Simulation summary

With r²SCAN, we obtain for LaNiN3 in C2/m a ρ of 4.98 g/cm^3 and an E_coh of 5.17 eV/atom.